DFT results

PBE+D3(BJ) gives α-TiNBr (under uniaxial strain of -3% in the [001] direction) a calculated band gap of 0.55 eV.

GW (G₀W₀@PBEsol) gives HfGeO4 [Cmmm] (+3% biaxial strain in the (001) plane) a calculated band gap of 3.43 eV.